Computed values

Calculations on the NbScO4(110) surface [I4_1/a, No. 88] with DFT-r2SCAN yield a surface energy of 0.97 J/m².